Simulation summary

1. strontium dioxide (space group Immm, orthorhombic), at 10 GPa: HSE06+BSE binding energy of the lowest Q = 0 exciton 1.828 eV, BSE refractive index at 589 nm 1.813
2. CuAl₂AsTe₂ (space group I4̄m2, tetragonal): PBEsol elastic-constant Debye temperature T_D 275.3 K